{"compound": "Se in place of Si at the interface of NiSi(001) on Si(001)", "system": "1.12×10¹⁴ per cm²", "method": "hybrid DFT (HSE06)", "remark": "a nearly equal site gives another shift; an idealized interface; the same calculation in r2SCAN failed its lab check", "change in the conduction-band Schottky barrier with dopant segregation (doped − undoped) [eV]": -0.16}
{"compound": "HfO2 (010) (Pbca) grown on bcc Ta (100)", "method": "r²SCAN+rVV10", "remark": "this method missed its lab check", "out-of-plane static dielectric constant of the film": 22.6}
{"compound": "C2/m TaTe2(20-1) on P63/mmc WSe2(0001)", "method": "r²SCAN+rVV10 with HSE06 band edges", "remark": "this method failed a lab check: a barrier's change between two metals on one substrate", "electron barrier height [eV]": 1.07, "hole barrier height [eV]": 0.35}
{"compound": "interface of GaAs with Si0.0625Ge0.8125Sn0.125, coherently strained to (110)-oriented Ge", "method": "HSE06 + spin-orbit coupling", "hole barrier from GaAs into Si0.0625Ge0.8125Sn0.125 [eV]": -0.781, "calculated band gap E_g of GaAs [eV]": 1.306, "calculated band gap E_g of Si0.0625Ge0.8125Sn0.125 [eV]": 0.390}
{"compound": "rock-salt TbAs (100)/cubic SrSe (100)", "method": "r²SCAN+rVV10 with HSE06 band edges", "remark": "this method failed a lab check: a barrier's change between two metals on one substrate; 4f levels left out", "electron barrier height [eV]": 1.53, "hole barrier height [eV]": 1.41}
{"compound": "orthorhombic Sr2Ge (001)/SiO2 (101) (P41212) heterostructure", "method": "r²SCAN+rVV10 with HSE06 band edges", "hole barrier from Sr2Ge into SiO2 [eV]": 5.73, "electron barrier from SiO2 into Sr2Ge [eV]": -1.05}
{"compound": "chalcopyrite CuAlTe2 (110)/tetragonal InGaAs2 (112) [zincblende (110)] heterostructure, coincidence cell 2", "method": "r²SCAN+rVV10", "remark": "not checked against measurements", "hole barrier from CuAlTe2 into InGaAs2 [eV]": 0.22, "electron barrier from InGaAs2 into CuAlTe2 [eV]": 1.55}
{"compound": "La3Cr gate electrode on a-Al2O3", "method": "DFT (r2SCAN)", "remark": "a learned potential made the glass; this method failed a lab check: effective work function on HfO₂", "effective work function (EWF) [eV]": 3.411}
{"compound": "Pd(001) on GaPO4(01−12) (berlinite structure)", "method": "r²SCAN+rVV10 with HSE06 band edges", "electron barrier height [eV]": 2.80}
{"compound": "F-43m InAs(100) on I-42d CdSnAs2(100), fit 3", "method": "r²SCAN+rVV10", "remark": "not checked against measurements", "hole barrier from InAs into CdSnAs2 [eV]": -0.03, "electron barrier from CdSnAs2 into InAs [eV]": 0.00}
{"compound": "ZnTe (001)/AuAl2 interface", "method": "DFT (r2SCAN)", "specific interface energy γ_i [J m⁻²]": 0.82}
{"compound": "NbS2/1L-TiS3 junction", "method": "r²SCAN+rVV10", "unrelaxed W_sep [J m⁻²]": 0.311, "monolayer–substrate separation [Å]": 3.285, "work function Φ of the contact [eV]": 6.243, "vacuum level shift on adding the 2D layer [eV]": -0.596}
{"compound": "W (110) on a TiC (110) substrate", "method": "r²SCAN+rVV10", "equilibrium interfacial distance d_0 [Å]": 1.49}
{"compound": "interface of Ge with In0.125Ga0.875As0.5625P0.4375, coherently strained to (110)-oriented AlAs0.875P0.125", "method": "HSE06 + spin-orbit coupling", "hole barrier from Ge into In0.125Ga0.875As0.5625P0.4375 [eV]": 0.741, "calculated band gap E_g of Ge [eV]": 0.698, "calculated band gap E_g of In0.125Ga0.875As0.5625P0.4375 [eV]": 1.563}
{"compound": "largely disordered Sr3Mo gate electrode on a-Al2O3, interfacial oxygen 4.5 nm⁻²", "method": "r²SCAN with HSE06 band edges", "remark": "a learned potential made the glass; doubtful", "hole barrier height [eV]": 5.362}
{"compound": "AlGaAs2 (001)/NbCrN interface", "method": "DFT (r2SCAN)", "specific interface energy γ_i [J m⁻²]": 0.46}
{"compound": "perovskite SrBiO3 (10-1)/cubic CdSe (110) heterostructure", "method": "r²SCAN+rVV10 with HSE06 band edges", "hole barrier from SrBiO3 into CdSe [eV]": 0.86, "electron barrier from CdSe into SrBiO3 [eV]": 0.56}
{"compound": "cubic ZnSe (100) grown on orthorhombic K2PtS2 (011)", "method": "r²SCAN+rVV10", "work per unit area to separate the interface into two free surfaces [J m⁻²]": 0.78, "minimum distance across the interface d_min [Å]": 2.38, "interfacial dipole energy [eV]": 2.48}
{"compound": "AgMg (110) on a WSi2 (110) substrate", "method": "r²SCAN+rVV10", "reversible work per unit area to separate the interface into two free surfaces [J m⁻²]": 2.25, "work of adhesion (limited to the metal's work of cohesion) [J m⁻²]": 2.18, "contact angle θ [deg]": 0, "equilibrium interfacial distance d_0 [Å]": 2.34}
{"compound": "rhombohedral Sb2TeSe2 (0001)/rhombohedral Ga2O3 (0001) heterostructure", "method": "r²SCAN+rVV10 with HSE06 band edges", "hole barrier from Sb2TeSe2 into Ga2O3 [eV]": 1.91, "electron barrier from Ga2O3 into Sb2TeSe2 [eV]": -2.22}
{"compound": "Cu/Mo metal–metal heterointerface", "method": "DFT (r2SCAN)", "excess energy per unit interface area [J m⁻²]": 1.018, "separation work per unit interface area [J m⁻²]": 3.591}
{"compound": "In_Ge or In_Si at the Si0.5Ge0.5/Ge(001) heterointerface", "system": "1.55×10¹⁴ cm⁻²", "method": "hybrid DFT (HSE06)", "remark": "the alloy is an ordered stand-in", "energy change on moving the impurity from bulk germanium to the interface [eV]": 0.02, "dopant energy at the interface relative to that in bulk Si0.5Ge0.5 [eV]": -0.22, "impurity energy in bulk Si0.5Ge0.5 relative to bulk germanium [eV]": 0.24}
{"compound": "a-Ti0.7Sr0.3O1.24N0.31 deposited on 4H-SiC", "method": "r²SCAN with hybrid band edges", "remark": "a learned potential made the glass; this method failed a lab check: barrier for electrons", "electron barrier from 4H-SiC into Ti0.7Sr0.3O1.24N0.31 [eV]": -0.228}
{"compound": "tetragonal PdSe (001) grown on cubic LiCl (100)", "method": "r²SCAN+rVV10", "work per unit area to separate the interface into two free surfaces [J m⁻²]": 0.52, "minimum distance across the interface d_min [Å]": 2.45, "interfacial dipole energy [eV]": 0.63}